First-principles data

Bi3Po2Te2 in R-3m by r2SCAN+D4 → theoretical energy band gap 0.00 eV